According to r2SCAN, a neutral vacant sodium site (VNa) (site 2 of 2) in β-sodium disulfide (P63/mmc, #194) (32-atom cell) has a calculated widest gap near the Fermi level of 1.670 eV and a calculated gap between filled and empty levels of 0.000 eV.
At the PBEsol level, tantalum replacing niobium (TaNb) (site 2 of 2) in rhombohedral C5 Nb2 Si3 (R3m, #160) (25% Ta) shows a lattice constant a of 3.174 Å, a lattice constant c of 40.63 Å, a mean distance from the doped site to its 4 nearest neighbours of 2.054 Å and a change in volume per atom of 0.075 %.
According to PBEsol, a neutral Ti-on-Si antisite in Ti5Si3 (P63/mcm) (32-atom cell) has a density of states within about 0.4 eV of the Fermi level of 0.805 states/eV per atom.
At the PBEsol level, a neutral vacant manganese site (VMn) in tetragonal As1 Li1 Mn1 (P4/nmm, #129) (24-atom cell, from the pure elements) shows a formation energy of 1.1 eV.
According to RPBE, the (100) orthorhombic As1 In3 P1 Sb1 surface (Imm2, #44) (11.1 Å film) has an electron affinity of 4.1 eV.
According to optB86b-vdW, a neutral vacant hafnium site (VHf) in tetragonal hafnia (P42/nmc, #137) (24-atom cell, Hf-rich) (remark: doubtful: it includes the strain energy of another functional's geometry) has a formation energy of 16.8 eV.
At the PBE level, a neutral interstitial hydrogen atom (H_i) in monoclinic Al1 N3 Sc2 (P2/m, #10) (24-atom cell, from the pure elements) shows a formation energy of 1.2 eV.
According to LDA, cubic ordered Al0.75In0.25Sb (P-43m, #215) has a density of 4.813 g/cm³, a mean distance to the nearest neighbour of 2.662 Å, a lattice constant a of 6.176 Å, a mean distance from In to its 4 nearest neighbours of 2.757 Å and a mean distance from Al to its 4 nearest neighbours of 2.648 Å.
At the PBE level, a neutral Sr vacancy in LiSr3SbO6 (R-3c) (44-atom cell, from the pure elements) shows a formation energy of 8.2 eV.
At the PBE0@PBE level, a sheet of monoclinic ordered W0.5Mo0.5SeTe (Pm, #6) (3 layers) (remark: doubtful) shows an ionization potential of 5.4 eV.
In the lab, Y (α, hcp, P63/mmc) shows a density of 4.469 g/cm³. At the r2SCAN level, face-centered cubic yttrium shows a lattice constant a of 5.097 Å, a density of 4.458 g/cm³, a mean distance to the nearest neighbour of 3.604 Å and a mean distance from Y to its 12 nearest neighbours of 3.604 Å.
At the r2SCAN level, trigonal Co8 Nb1 Ta2 Ti1 (P3m1, #156) (remark: doubtful) shows a density of states within about 0.4 eV of the Fermi level of 1.256 states/eV per atom, a spin polarisation near the Fermi level of -19.79 % and a largest spin moment on one atom of 1.531 μB.
According to MACE-MPA-0 (machine-learned potential), a neutral Hf vacancy in HfTaAlC (P-3m1) (32-atom cell, from the pure elements) has a formation energy of 4.3 eV.
According to AM05, trigonal As2 Se3 V3 (P31m, #157) has a density of states within about 0.4 eV of the Fermi level of 0.790 states/eV per atom, a spin polarisation near the Fermi level of 37.31 % and a largest spin moment on one atom of 1.128 μB.
According to RPBE, tetragonal ordered Zn0.5Hg0.5Te (P-4m2, #115) has a bulk modulus of 37 GPa.
At the PBEsol level, the (001) orthorhombic Ta1 W2 surface (Fmmm, #69) (13.5 Å film) shows a density of states within about 0.2 eV of the Fermi level of 0.603 states/eV per atom.